First-principles data

Formula & Space group & Theory & Bulk modulus K [GPa] \\
\hline
Th5Sn4 & P6_3/mcm & r2SCAN+rVV10 & 82 \\
RaZr2O5 & C2/m & r²SCAN & 124 \\
LiRhPb4 & I4/mcm & r2SCAN+rVV10 & 57 \\
Pd2Au7 & P-31m & r²SCAN & 161 \\
K2Ga3 & I4/mmm & r²SCAN & 27 \\
Ti4MoN4 & I4/m & r²SCAN & 274 \\
TaPd & P4/nmm & r²SCAN & 221 \\
TiMoNi6 & Pmm2 & r²SCAN & 233 \\
PbGe3 & P-4m2 & r2SCAN+rVV10 & 55 \\
TiCoGa5 & P4/mmm & r²SCAN & 122 \\
BeInGaSe4 & I-4 & r2SCAN+rVV10 & 47 \\
KSb3O4Cl2 & Amm2 & r2SCAN+rVV10 & 54 \\
Li3BiS3 & R-3 & r²SCAN & 41 \\
Mn5B3 & I4/mcm & r²SCAN & 192 \\
NiV4(PO4)6 & P-1 & r2SCAN+U & 110 \\
TiW2O8 & C2/c & r²SCAN & 125 \\